We ran RPA@r²SCAN on CO₂ (Fm-3m) and found that its formation energy from the elements is 2.42 eV atom⁻¹.
When In2Se (P63/mmc) is calculated with r²SCAN (remark: doubtful: it includes the strain energy of another functional's geometry), the formation energy from the elements is -0.36 eV atom⁻¹.
When TlPtPO₆ (P312) is calculated with r²SCAN, the formation energy from the elements is -1.26 eV atom⁻¹.
When C₁₈H₈S₄ (P2₁/c) is calculated with SevenNet-0+D3(BJ) (machine-learned potential), the formation energy from the elements is 0.03 eV atom⁻¹.
We ran LDA on NbTiIr₆ (P-6m2) (remark: doubtful: it includes the strain energy of another functional's geometry) and found that its formation energy from the elements is -0.64 eV atom⁻¹.
When wurtzite MgS (P63mc) is calculated with LDA, the formation energy from the elements is -1.60 eV atom⁻¹. Experiment gives MgS (Fm-3m) a formation enthalpy of -346 kJ/mol, or -1.793 eV/atom (298.15 K).
When Ir2CoPtSi2 (P3m1) is calculated with PET-OMat-S (machine-learned potential), the formation energy from the elements is -0.40 eV atom⁻¹.
We ran HSE06+D3(BJ) on VWS₄ (C2/m) and found that its formation energy from the elements is -1.02 eV atom⁻¹.
When Ba₂PtCu (R3m) is calculated with BEEF-vdW, the formation energy from the elements is -0.50 eV atom⁻¹.
When Pb₃SnHgTe₅ (R3m) is calculated with HSE06, the formation energy from the elements is -0.34 eV atom⁻¹.
When Mn₂InN (P6₃/mmc) is calculated with r²SCAN (remark: not the ground state; doubtful: it includes the strain energy of another functional's geometry), the formation energy from the elements is -0.04 eV atom⁻¹.
When ZrNbF₆ (Fm-3m) is calculated with r²SCAN (remark: doubtful: a missing or small moment may come from starting with too little spin, or none), the formation energy from the elements is -3.22 eV atom⁻¹.
When ZrTaAu₈ (Cmmm) is calculated with PBEsol, the formation energy from the elements is -0.17 eV atom⁻¹.
We ran RPA@r²SCAN on VRu (Imma) and found that its formation energy from the elements is -0.24 eV atom⁻¹.
When NaScSn2O6 (P4/mmm) is calculated with r²SCAN+rVV10, the formation energy from the elements is -2.14 eV atom⁻¹.
We ran r²SCAN on CaYCu₄ (F-43m) and found that its formation energy from the elements is -0.10 eV atom⁻¹.
When SrCa₃Ir₂Ag₂N₂ (Fmmm) is calculated with OFR2 (remark: doubtful: it includes the strain energy of another functional's geometry), the formation energy from the elements is -0.59 eV atom⁻¹.
When ZnTiGa2 (P4/mmm) is calculated with WC, the formation energy from the elements is -0.46 eV atom⁻¹.
When Pb4CuSe2Te3 (I4mm) is calculated with PBEsol, the formation energy from the elements is -0.24 eV atom⁻¹.
When VGa4 (Im-3m) is calculated with PBEsol, the formation energy from the elements is -0.08 eV atom⁻¹.
We ran RPA@PBEsol on FeMn₅ (P4/mmm) (remark: doubtful: it includes the strain energy of another functional's geometry) and found that its formation energy from the elements is 0.15 eV atom⁻¹.
We ran r²SCAN on Zr₄Ti₃Al₅V₄ (I4mm) (remark: doubtful: it includes the strain energy of another functional's geometry) and found that its formation energy from the elements is -0.21 eV atom⁻¹.
We ran r²SCAN on AgBGeSe4 (I-4) and found that its formation energy from the elements is -0.23 eV atom⁻¹.
When Al₅As₄Sb (I-4) is calculated with vdW-DF2, the formation energy from the elements is -0.59 eV atom⁻¹.
We ran PET-OMat-S (machine-learned potential) on Sr₃Mg₂Ag₂Bi₄ (P-3m1) and found that its formation energy from the elements is -0.57 eV atom⁻¹.
We ran r²SCAN on Ag₇Cu (C2/m) and found that its formation energy from the elements is 0.04 eV atom⁻¹.
We ran SevenNet-0 (machine-learned potential) on RbYSe₂ (R-3m) and found that its formation energy from the elements is -1.76 eV atom⁻¹.
We ran PBEsol on ScGa₂Al₄P₇ (Imm2) and found that its formation energy from the elements is -0.55 eV atom⁻¹.
We ran r²SCAN+D3(BJ) on Y₂GeBr₂ (P-3m1) and found that its formation energy from the elements is -1.84 eV atom⁻¹.
When K₂PdS₂ (Immm) is calculated with LDA, the formation energy from the elements is -1.05 eV atom⁻¹.
When MgTi2B6 (P6/mmm) is calculated with RPA@r²SCAN, the formation energy from the elements is -0.71 eV atom⁻¹.
When Fe2Co3 (R-3m) is calculated with PBEsol, the formation energy from the elements is 0.01 eV atom⁻¹.